Calculated properties

## gaseous WOCl4(C2H4), name: tetrachloro(ethylene)oxotungsten
binary-encounter-Bethe (BEB) theory on G0W0 levels//ωB97X-D3(BJ) results
remark: not checked against measurements
total electron impact ionisation cross-section at 12 eV: 0.348 Å²
total electron impact ionisation cross-section at 15 eV: 3.06 Å²
total electron impact ionisation cross-section at 20 eV: 9.02 Å²
total electron impact ionisation cross-section at 30 eV: 17.1 Å²
total electron impact ionisation cross-section at 50 eV: 23.6 Å²
total electron impact ionisation cross-section at 70 eV: 24.9 Å²

## gaseous SiF3I, name: trifluoroiodosilane
binary-encounter-Bethe (BEB) theory on G0W0 levels//ωB97X-D3(BJ) results
remark: not checked against measurements
total electron impact ionisation cross-section at 12 eV: 0.291 Å²
total electron impact ionisation cross-section at 15 eV: 1.28 Å²
total electron impact ionisation cross-section at 20 eV: 3.13 Å²
total electron impact ionisation cross-section at 30 eV: 6.38 Å²
total electron impact ionisation cross-section at 50 eV: 9.19 Å²
total electron impact ionisation cross-section at 70 eV: 9.98 Å²

## gaseous CrO3, name: chromium trioxide
binary-encounter-Bethe (BEB) theory on G0W0 levels//ωB97X-D3(BJ) results
remark: not checked against measurements
total electron impact ionisation cross-section at 12 eV: 0.00247 Å²
total electron impact ionisation cross-section at 15 eV: 0.504 Å²
total electron impact ionisation cross-section at 20 eV: 2.05 Å²
total electron impact ionisation cross-section at 30 eV: 4.32 Å²
total electron impact ionisation cross-section at 50 eV: 6.65 Å²
total electron impact ionisation cross-section at 70 eV: 7.51 Å²

## gaseous CrO2Br, name: bromodioxochromium
binary-encounter-Bethe (BEB) theory on G0W0 levels//ωB97X-D3(BJ) results
remark: not checked against measurements
total electron impact ionisation cross-section at 12 eV: 0.0973 Å²
total electron impact ionisation cross-section at 15 eV: 1.16 Å²
total electron impact ionisation cross-section at 20 eV: 3.41 Å²
total electron impact ionisation cross-section at 30 eV: 6.42 Å²
total electron impact ionisation cross-section at 50 eV: 9.12 Å²
total electron impact ionisation cross-section at 70 eV: 9.89 Å²

## gaseous BH2(OtBu), name: (tert-butoxy)borane
binary-encounter-Bethe (BEB) theory on G0W0 levels//ωB97X-D3(BJ) results
remark: not checked against measurements
total electron impact ionisation cross-section at 12 eV: 0.135 Å²
total electron impact ionisation cross-section at 15 eV: 1.28 Å²
total electron impact ionisation cross-section at 20 eV: 4.71 Å²
total electron impact ionisation cross-section at 30 eV: 9.96 Å²
total electron impact ionisation cross-section at 50 eV: 14.4 Å²
total electron impact ionisation cross-section at 70 eV: 15.4 Å²

## gaseous InBr3(OMe2), name: tribromo(dimethyl ether)indium
binary-encounter-Bethe (BEB) theory on G0W0 levels//ωB97X-D3(BJ) results
remark: not checked against measurements
total electron impact ionisation cross-section at 12 eV: 1.36 Å²
total electron impact ionisation cross-section at 15 eV: 4.90 Å²
total electron impact ionisation cross-section at 20 eV: 10.4 Å²
total electron impact ionisation cross-section at 30 eV: 17.7 Å²
total electron impact ionisation cross-section at 50 eV: 23.3 Å²
total electron impact ionisation cross-section at 70 eV: 24.2 Å²

## gaseous AlMe2(CF3), name: dimethyl(trifluoromethyl)aluminium
binary-encounter-Bethe (BEB) theory on G0W0 levels//ωB97X-D3(BJ) results
remark: not checked against measurements
total electron impact ionisation cross-section at 12 eV: 0.189 Å²
total electron impact ionisation cross-section at 15 eV: 0.977 Å²
total electron impact ionisation cross-section at 20 eV: 3.75 Å²
total electron impact ionisation cross-section at 30 eV: 8.34 Å²
total electron impact ionisation cross-section at 50 eV: 12.5 Å²
total electron impact ionisation cross-section at 70 eV: 13.8 Å²

## gaseous n-C3F7I, name: heptafluoro-1-iodopropane
binary-encounter-Bethe (BEB) theory on G0W0 levels//ωB97X-D3(BJ) results
remark: not checked against measurements
total electron impact ionisation cross-section at 12 eV: 0.401 Å²
total electron impact ionisation cross-section at 15 eV: 1.45 Å²
total electron impact ionisation cross-section at 20 eV: 3.79 Å²
total electron impact ionisation cross-section at 30 eV: 8.79 Å²
total electron impact ionisation cross-section at 50 eV: 14.0 Å²
total electron impact ionisation cross-section at 70 eV: 16.0 Å²